First-principles data

SnHgLi<sub>2</sub> (F-43m, no. 216) by DFT (r2SCAN) => magnetic moment per atom 0.00 μB per atom
BiAuPd<sub>2</sub> (Fm-3m, no. 225) by DFT (r2SCAN) => density 14.10 g/cc, formation energy with respect to competing phases 25 meV/atom, E<sub>coh</sub> per atom 3.67 eV per atom, density of states at the Fermi energy 0.33 per eV per atom